formula  symmetry  method  bulk elastic modulus [GPa]
BaLaZr3Os2SnS  P4/nmm  r2SCAN  84
Pb2Ta2O7  C2  r2SCAN  102
CsSc2ThAsTe3  R3m  r2SCAN  47
ordered Cs2Mg1.5Cd1.5Te4  I222  r²SCAN+rVV10  20
BaZrP2  P63/mmc  r2SCAN  75
Y2NiAl8  P4/mmm  r2SCAN  91
Hg2Pd2O7  Fd-3m  r2SCAN  171
Ti8NbSi15O47N  P1  r2SCAN  110
rubidium hexafluorohafnate (Rb2HfF6)  P-3m1  r2SCAN  28
Cu3Ga4Se8  P1  r²SCAN+rVV10  57
Cr3RuO6  C2  r2SCAN  241
TiTa3Ni12  Fmm2  r2SCAN  235
TaVO4  I41md  r²SCAN+U  231
Ba2Sr4Al3Sb3O18  P-3m1  r2SCAN  152
Ir2SiS3  Pc  r²SCAN+rVV10  193
Mn2Rh2Sb  P4/nmm  PBEsol  131